Simulation summary

- monoclinic HfO<sub>2</sub>, pair made of a Si substitutional on Hf and a Sc substitutional on Hf, charge 0, spin 1/2, about C1 symmetry, nucleus: Hf with 7 O at 2.05 to 2.24 Å, 3.1 Å from the atom with the most spin: PBEsol on HSE06 geometries (remark: a lower, rearranged state exists; the isotropic part lacks core polarization) A<sub>iso</sub>(¹⁷⁷Hf) -8.01 MHz, ¹⁷⁷Hf anisotropic hyperfine parameter b (A∥ = a + 2b) -0.36 MHz